Simulation summary

Calculations on La1 P1 Rh3 (I4mm, tetragonal) with r²SCAN yield a computed band gap E_g of 0.00 eV.
Calculations on Na3 Np1 S6 Ti2 (C2/m, monoclinic) with r²SCAN yield a computed band gap E_g of 0.00 eV.